First-principles data

Calculations on Mo3VTe8 [P-6m2, No. 187] (-3% (0001) biaxial strain) with rev-vdW-DF2 yield a lattice parameter along the a axis of 3.439 Å, a unit-cell edge length c of 28.42 Å, a theoretical density of 7.754 g/cm3, an average nearest-neighbor distance of 2.706 Å, a minimum first-shell distance around Mo of 2.716 Å and a distance from Mo to its farthest first-shell neighbor of 2.717 Å.
With r2SCAN, we obtain for Ba2TiSnO6 [P4/mmm] (+1.5% uniaxial strain along [110]) a lattice parameter along the a axis of 4.100 Å, a unit-cell edge length c of 8.081 Å, a theoretical density of 6.569 g/cm3, an average nearest-neighbor distance of 2.177 Å, a minimum first-shell distance around Ti of 1.949 Å and a distance from Ti to its farthest first-shell neighbor of 2.050 Å.
Calculations on Mg7EuRu4Fe [Imm2] with PBE+U yield a lattice parameter along the a axis of 5.264 Å, a unit-cell parameter b of 9.443 Å and a unit-cell edge length c of 9.612 Å.
Calculations on Sr2HfZrO6 [Pmna, No. 53] with PBEsol yield a lattice parameter along the a axis of 5.781 Å, a unit-cell parameter b of 8.118 Å, a unit-cell edge length c of 5.799 Å, a theoretical density of 6.601 g/cm3, an average nearest-neighbor distance of 2.160 Å and a min. NN distance for Zr of 2.082 Å.
With PBE, we obtain for CsCdF2I [Pmmm, No. 47] (-1% (001) biaxial strain) a lattice parameter along the a axis of 4.052 Å, a unit-cell parameter b of 4.388 Å, a unit-cell edge length c of 15.43 Å, a theoretical density of 4.967 g/cm3, an average nearest-neighbor distance of 2.650 Å and a minimum first-shell distance around F of 2.259 Å.
With r2SCAN, we obtain for Rb2CuSbCl6 [Fm-3m, No. 225] a lattice parameter along the a axis of 10.28 Å, a theoretical density of 3.479 g/cm3 and an average nearest-neighbor distance of 2.731 Å.
Calculations on PbCdI4 [P2/m, No. 10] with rev-vdW-DF2 yield a lattice parameter along the a axis of 6.914 Å, a unit-cell parameter b of 4.381 Å, a unit-cell edge length c of 7.769 Å, a theoretical density of 5.838 g/cm3, an average nearest-neighbor distance of 3.073 Å and a ∠(a, c) of the conventional cell of 90.62 °.
Calculations on TiTaSi4 [F222, No. 22] (-1.5% (001) biaxial strain) with PBE yield a lattice parameter along the a axis of 4.747 Å, a unit-cell parameter b of 8.210 Å, a unit-cell edge length c of 8.698 Å, a theoretical density of 6.686 g/cm3, an average nearest-neighbor distance of 2.554 Å and a minimum first-shell distance around Ta of 2.597 Å.
Calculations on Fe3TeO6 [R3, No. 146] (+1.5% [0001] uniaxial strain) with PBE yield a lattice parameter along the a axis of 5.263 Å, a unit-cell edge length c of 14.24 Å, a theoretical density of 5.704 g/cm3, an average nearest-neighbor distance of 2.009 Å, a minimum first-shell distance around Fe of 1.971 Å and a distance from Fe to its farthest first-shell neighbor of 2.161 Å.
With r2SCAN, we obtain for CoPt2NiSi4 [Pm, No. 6] a lattice parameter along the a axis of 5.279 Å, a unit-cell parameter b of 3.454 Å, a unit-cell edge length c of 5.866 Å, a theoretical density of 9.627 g/cm3, an average nearest-neighbor distance of 2.319 Å and a ∠(a, c) of the conventional cell of 90.50 °.
Calculations on Sr2Pr2Fe4O11 [Cmmm, No. 65] with PBE+U yield a lattice parameter along the a axis of 7.972 Å, a unit-cell parameter b of 15.67 Å and a unit-cell edge length c of 3.901 Å.
With PBEsol, we obtain for SrCaRu2O6 [I-42m, No. 121] a lattice parameter along the a axis of 5.427 Å, a unit-cell edge length c of 7.869 Å, a theoretical density of 6.101 g/cm3 and an average nearest-neighbor distance of 2.067 Å.